| Crystal | Symmetry | System | Functional | Result |
|---|---|---|---|---|
| ordered Sc<sub>0.1</sub>Ga<sub>0.1</sub>Al<sub>0.8</sub>N | C2/m, #12 | - | PET-OMat-S (machine-learned potential) | bulk modulus K 243 GPa |
| Al<sub>2</sub>AuZr<sub>2</sub> | P4/mbm, #127 | Ag incorporated on the Au sublattice, 1 in 8 | r2SCAN | electronic density of states near the Fermi level (within about 0.4 eV) 0.391 states/eV per atom |
| Zn3Al2Sn3N8 | P-4 | neutral Sn vacancy (site 2 of 2), 32-atom cell | DD-r2SCANH | theoretical max. energy gap near E<sub>F</sub> 0.734 eV; theoretical energy separation between the highest filled and lowest empty states 0.734 eV; total magnetic moment per cell 4 μB; maximum local spin moment 0.664 μB |
| Ba<sub>2</sub>Pd<sub>4</sub>SbBi<sub>3</sub> | C222, #21 | Ge incorporated on the Bi sublattice (4-fold site), 1 in 9 | r2SCAN+SOC | electronic density of states near the Fermi level (within about 0.4 eV) 0.505 states/eV per atom |